DFT results

Q: What does r2SCAN with HSE06 band edges give for O incorporated on the F sublattice (OF) in BaF5Ga in P2_12_12_1 (Wyckoff position 4a (0.02, 0.86, 0.0))?
A: The full width at half maximum of the emission band at 300 K for electron capture at charge 0 is 0.84 eV.

Q: What does r2SCAN+rVV10 with HSE06 band edges give for an Ac vacancy (VAc) in AcCl3 in P6_3/m (remark: further charges may be stable)?
A: The full width at half maximum of the emission band at 300 K for electron capture at charge -2 is 0.73 eV.